Formula	Symmetry	Theory	Remark	Energy relative to the composition-weighted average of BaTa₂S₆ and BaTa₂Se₆ in their C2/m forms [meV per atom]
BaTa₂Se₂S₄	#8	optB88-vdW	doubtful: it includes the strain energy of another functional's geometry	-15.71
BaTa2Se5S	Cm	PET-MAD-S 1.6 (machine-learned potential)	doubtful: the cell and its end members may not have kept one structure	9.041